Computed values

At the HISS level, an O vacancy with added 2 H near the interface of amorphous HfO2 on amorphous In3GaZn2O8 (0.0 Å into the amorphous HfO2 from interface 2) (remark: one site in one model; the glass itself may hold the carrier; the passivant doesn't stay bonded at the defect; a nearby site is lower; a lower state of another sort isn't counted; includes a wider rearrangement of the stack; the same calculation in HSE06 missed its lab check) shows a transition level above valence band of amorphous In3GaZn2O8 (+4/+2) of 2.87 eV.